First-principles data

crystal  space group  method  result
AgZr₆Sn  P6̄m2, no. 187  PBEsol  stiffness matrix element C33 184.1 GPa; stiffness matrix element C44 35.83 GPa; isotropic Poisson ratio (VRH) 0.344; longitudinal wave velocity of the polycrystalline aggregate 4.584 km/s; shear sound speed (polycrystalline) 2.234 km/s; θD from elastic constants 270.5 K
YRu₂Ga₂B  P4/mmm, no. 123  PBEsol  stiffness matrix element C33 287.3 GPa; stiffness matrix element C44 65.28 GPa; Drude plasma energy ħω_p averaged over directions 3.305 eV; intraband plasma energy for polarisation parallel to the basal plane 3.248 eV; ħω_p,c 3.416 eV; ρ × λ (directional average) 21.97 10⁻¹⁶ Ω m²